Computed values

Ga2Cd4AuAgO8 (C2) by TPSS (remark: doubtful: it includes the strain energy of another functional's geometry) -> ΔH_mix relative to AgCd2GaO4 (Aem2) and AuCd2GaO4 (Aem2) -0.243 meV per atom